Computed values

Task: estimate the HSE result for Pt incorporated on the Li sublattice (Pt$_{Li}$) in Na$_2$Li$_2$RuO$_4$ (C2/m) (1 of 6 replaced) (remark: not the ground state; doubtful).
Answer: calculated maximum gap around the Fermi energy 0.922 eV

Task: estimate the r²SCAN result for As incorporated on the O sublattice (As$_{O}$) (site 1 of 5) in BaMgTe$_2$O$_7$ (Ama2) (1 of 28 replaced).
Answer: calculated maximum gap around the Fermi energy 1.139 eV and calculated ε(lowest unoccupied) − ε(highest occupied) 1.139 eV